Calculated properties

With DFT (PBEsol), we obtain for monoclinic In3 P2 Sb1 (#8) a Hill shear modulus of 26.59 GPa, an E_Hill of 68.85 GPa, a Voigt-Reuss-Hill Poisson ratio ν_VRH of 0.295, an empirically predicted hardness HV of 4.015 GPa, a longitudinal wave velocity of the polycrystalline aggregate of 4.202 km/s and a vt (polycrystal) of 2.267 km/s.
Calculations on monoclinic Ag1 K1 Mg1 S2 (#13) with DFT (PBEsol) yield a Hill shear modulus of 7.80 GPa, an E_Hill of 20.73 GPa, a Voigt-Reuss-Hill Poisson ratio ν_VRH of 0.330, a longitudinal wave velocity of the polycrystalline aggregate of 3.105 km/s and a vt (polycrystal) of 1.566 km/s.
With PET-OMAD-S (machine-learned potential), we obtain for orthorhombic O1 Pd2 S1 (#69) a Hill shear modulus of 21.61 GPa, an E_Hill of 61.26 GPa, an ω_max(Γ) of the simulation cell of 481.3 cm^-1, a mixing enthalpy with respect to P42/mmc PdO and P42/mmc PdS of 74.09 meV per atom, a Voigt-Reuss-Hill Poisson ratio ν_VRH of 0.417 and a longitudinal wave velocity of the polycrystalline aggregate of 4.602 km/s.
Calculations on orthorhombic C3 Si1 Ta2 Zr2 (#44) with PET-MAD-S 1.6 (machine-learned potential) yield a Hill shear modulus of 75.91 GPa, an E_Hill of 204.4 GPa, a Voigt-Reuss-Hill Poisson ratio ν_VRH of 0.346, a longitudinal wave velocity of the polycrystalline aggregate of 5.869 km/s, a vt (polycrystal) of 2.847 km/s and an elastic-constant Debye temperature TD of 400.2 K.
With DFT-LDA, we obtain for Bi2STeSe (P2/m) a Hill shear modulus of 24.80 GPa, an E_Hill of 61.97 GPa and a Voigt-Reuss-Hill Poisson ratio ν_VRH of 0.250.
Calculations on monoclinic Br1 Cl1 H4 O2 Sr1 (#8) with r2SCAN meta-GGA yield a Hill shear modulus of 4.70 GPa, an E_Hill of 12.64 GPa, an ω_max(Γ) of the simulation cell of 3629 cm^-1, a Voigt-Reuss-Hill Poisson ratio ν_VRH of 0.344, a longitudinal wave velocity of the polycrystalline aggregate of 2.852 km/s and a vt (polycrystal) of 1.389 km/s.
With PET-MAD-S 1.6+D3(BJ) (machine-learned potential), we obtain for orthorhombic K2 Li1 Na1 S1 Se1 (#25) a Hill shear modulus of 14.82 GPa, an E_Hill of 37.72 GPa, a Voigt-Reuss-Hill Poisson ratio ν_VRH of 0.272, a longitudinal wave velocity of the polycrystalline aggregate of 4.375 km/s, a vt (polycrystal) of 2.447 km/s and an elastic-constant Debye temperature TD of 279.2 K.
Calculations on tetragonal Mo5 Ta1 W2 (#139) with EAM (force field) yield a Hill shear modulus of 121.9 GPa, an E_Hill of 319.0 GPa, a second-order elastic constant C11 of 442.9 GPa, a second-order elastic constant C12 of 194.1 GPa, a second-order elastic constant C13 of 193.2 GPa and a second-order elastic constant C33 of 447.1 GPa.
Calculations on tetragonal Ta7 Zr1 (#123) with PET-OMat-S (machine-learned potential) yield a Hill shear modulus of 27.71 GPa, an E_Hill of 78.65 GPa, a second-order elastic constant C11 of 203.9 GPa, a second-order elastic constant C12 of 142.0 GPa, a second-order elastic constant C13 of 144.4 GPa and a second-order elastic constant C33 of 187.1 GPa.
With PET-OMat-S (machine-learned potential), we obtain for rhombohedral Al7 As6 N1 (#146) a Hill shear modulus of 43.46 GPa, an E_Hill of 109.6 GPa, a second-order elastic constant C11 of 141.9 GPa, a second-order elastic constant C12 of 46.86 GPa, a second-order elastic constant C13 of 38.38 GPa and a second-order elastic constant C33 of 158.0 GPa.
Calculations on antiperovskite La3AlN (Pm-3m) with PET-OMAD-S (machine-learned potential) yield a Hill shear modulus of 30.25 GPa, an E_Hill of 78.49 GPa, a second-order elastic constant C11 of 128.4 GPa, a second-order elastic constant C12 of 32.70 GPa, a second-order elastic constant C44 of 22.06 GPa and a Voigt-Reuss-Hill Poisson ratio ν_VRH of 0.297.
Calculations on orthorhombic silver(I) sulfide (#63) with DFT (PBEsol) yield a Hill shear modulus of 9.53 GPa, an E_Hill of 26.08 GPa, a Voigt-Reuss-Hill Poisson ratio ν_VRH of 0.369, a longitudinal wave velocity of the polycrystalline aggregate of 2.542 km/s and a vt (polycrystal) of 1.160 km/s.
Calculations on tetragonal Al3 V4 (#139) with PET-OMat-S (machine-learned potential) yield a Hill shear modulus of 72.53 GPa, an E_Hill of 186.1 GPa, a second-order elastic constant C11 of 210.8 GPa, a second-order elastic constant C12 of 137.9 GPa, a second-order elastic constant C13 of 95.09 GPa and a second-order elastic constant C33 of 214.2 GPa.
Calculations on rhombohedral Ca1 Hf1 N2 (#166) with r2SCAN meta-GGA yield a Hill shear modulus of 142.6 GPa, an E_Hill of 340.2 GPa, a second-order elastic constant C11 of 402.4 GPa, a second-order elastic constant C12 of 90.65 GPa and a second-order elastic constant C13 of 75.29 GPa.
With HSE06 hybrid DFT, we obtain for orthorhombic Ag1 Cu2 Ni2 Pd1 (#65) (remark: doubtful) a Hill shear modulus of 36.37 GPa, an E_Hill of 96.01 GPa, a Voigt-Reuss-Hill Poisson ratio ν_VRH of 0.320, a longitudinal wave velocity of the polycrystalline aggregate of 4.172 km/s, a vt (polycrystal) of 2.146 km/s and an elastic-constant Debye temperature TD of 283.5 K.
Calculations on rhombohedral Cu3 Mg2 Zn1 (#166) with SevenNet-0 (machine-learned potential) yield a Hill shear modulus of 27.62 GPa, an E_Hill of 74.90 GPa, a second-order elastic constant C11 of 126.2 GPa, a second-order elastic constant C12 of 66.65 GPa, a second-order elastic constant C13 of 64.33 GPa and a second-order elastic constant C33 of 137.8 GPa.
With PET-OMAD-S (machine-learned potential), we obtain for rhombohedral Cl6 K1 Na2 Y1 (#146) a Hill shear modulus of 7.02 GPa, an E_Hill of 18.69 GPa, a second-order elastic constant C11 of 28.58 GPa, a second-order elastic constant C12 of 15.84 GPa, a second-order elastic constant C13 of 13.36 GPa and a second-order elastic constant C33 of 25.33 GPa.
With PET-MAD-S 1.6 (machine-learned potential), we obtain for Ti5AgAl4 (P4/mmm) a Hill shear modulus of 62.87 GPa, an E_Hill of 158.6 GPa, a second-order elastic constant C11 of 198.1 GPa, a second-order elastic constant C12 of 48.54 GPa, a second-order elastic constant C13 of 89.32 GPa and a second-order elastic constant C33 of 148.8 GPa.
With DFT (PBEsol), we obtain for monoclinic N4 Pb1 Si1 Zn2 (#6) a Hill shear modulus of 54.37 GPa, an E_Hill of 141.7 GPa, a Voigt-Reuss-Hill Poisson ratio ν_VRH of 0.303, a longitudinal wave velocity of the polycrystalline aggregate of 5.246 km/s, a vt (polycrystal) of 2.790 km/s and an elastic-constant Debye temperature TD of 399.5 K.
Calculations on tetragonal La2 O5 Sr3 Te1 (#123) with SevenNet-l3i5 (machine-learned potential) (remark: doubtful: it relaxed to a cell whose proportions differ from the given one's by over 8%) yield a Hill shear modulus of 13.83 GPa, an E_Hill of 38.40 GPa, a second-order elastic constant C11 of 69.47 GPa, a second-order elastic constant C12 of 51.32 GPa, a second-order elastic constant C13 of 50.98 GPa and a second-order elastic constant C33 of 70.91 GPa.
With PET-OMat-S (machine-learned potential), we obtain for trigonal Br6 Cs1 Sb1 Zn1 (#149) a Hill shear modulus of 4.55 GPa, an E_Hill of 12.10 GPa, a second-order elastic constant C11 of 23.41 GPa, a second-order elastic constant C12 of 12.08 GPa, a second-order elastic constant C13 of 7.89 GPa and a second-order elastic constant C33 of 12.43 GPa.
Calculations on rhombohedral F6 Ga1 Y1 (#148) with PET-MAD-S 1.6 (machine-learned potential) yield a Hill shear modulus of 23.42 GPa, an E_Hill of 46.70 GPa, a second-order elastic constant C11 of 41.90 GPa, a second-order elastic constant C12 of -19.54 GPa, a second-order elastic constant C13 of 17.64 GPa and a second-order elastic constant C33 of 70.80 GPa.
Calculations on rhombohedral Ca2 Pd1 Zn3 (#166) with MACE-MPA-0 (machine-learned potential) yield a Hill shear modulus of 24.88 GPa, an E_Hill of 64.86 GPa, a second-order elastic constant C11 of 83.25 GPa, a second-order elastic constant C12 of 37.12 GPa, a second-order elastic constant C13 of 39.91 GPa and a second-order elastic constant C33 of 95.39 GPa.
With MACE-MPA-0 (machine-learned potential), we obtain for GdSiO (C2/m) a Hill shear modulus of 66.33 GPa, an E_Hill of 167.3 GPa, a Voigt-Reuss-Hill Poisson ratio ν_VRH of 0.261, a longitudinal wave velocity of the polycrystalline aggregate of 5.719 km/s, a vt (polycrystal) of 3.251 km/s and an elastic-constant Debye temperature TD of 412.4 K.